DFT results

When monoclinic VKP₂O₇ (space group P2₁/c) is calculated with r2SCAN+U, the effective density of valence states at 300 K is 1.1e+21 per cm³, the distance to the next valence band of its spin is 0.00 eV and the distance to the valence top of the other spin is 1.74 eV. We ran r2SCAN+U on monoclinic Co₅Ba₅O₁₃Cl (space group C2/m) and found that its effective density of valence states at 300 K is 3.4e+20 per cm³, its distance to the next valence band of its spin is 0.00 eV and its distance to the valence top of the other spin is 0.18 eV. We ran r²SCAN on rhombohedral PaY₃Li₃S₈ (space group R3̄m) and found that its effective density of valence states at 300 K is 6.5e+20 per cm³, its distance to the next valence band of its spin is 2.25 eV and its distance to the valence top of the other spin is 2.25 eV. When RbAgPu2S4 (space group Cmcm) is calculated with r2SCAN+rVV10, the effective density of valence states at 300 K is 5.4e+18 per cm³, the distance to the next valence band of its spin is 0.23 eV and the distance to the valence top of the other spin is 1.37 eV. When C6H10Cl4CuN8 (space group P21/c) is calculated with r2SCAN+rVV10, the effective density of valence states at 300 K is 5.4e+19 per cm³, the distance to the next valence band of its spin is 0.20 eV and the distance to the valence top of the other spin is 0.38 eV. We ran r²SCAN on LiTlUS3 (space group Cmcm) and found that its effective density of valence states at 300 K is 3e+20 per cm³, its distance to the next valence band of its spin is 0.00 eV and its distance to the valence top of the other spin is 1.17 eV. We ran r²SCAN on NbP2O7 (space group Pca21) and found that its effective density of valence states at 300 K is 1.9e+20 per cm³ and its distance to the next valence band of its spin is 0.00 eV. When monoclinic vanadium(III) metaphosphate (space group Cc) is calculated with r2SCAN+U, the effective density of valence states at 300 K is 8.7e+20 per cm³, the distance to the next valence band of its spin is 0.00 eV and the distance to the valence top of the other spin is 1.92 eV.